DFT results

Calculations on Hf1 O4 Si1 (F-43m, #216) with G0W0+BSE yield a ground-state direct-exciton binding energy of 1.239 eV and a refractive index at 589 nm including excitonic effects of 1.583.